InBi4Se7 (space group P-3m1), +2% biaxial strain in the (0001) plane by r2SCAN+rVV10 → computed energy gap 0.00 eV